| formula | system | theory | length of the newly formed Si-Br bond in the product [Å] | length of the newly formed Si-H bond in the product [Å] |
|---|---|---|---|---|
| Si(100)-(2×1):Br with one Br on each dimer atom | etch step (*Si)2(*SiBr)SiBr + HBr(g) → (*Si)2SiBr2 + *SiHBr (HBr breaking the Si-Si dimer bond), lateral cell area of 1.18 nm² | r²SCAN+rVV10 | 2.25 | 1.52 |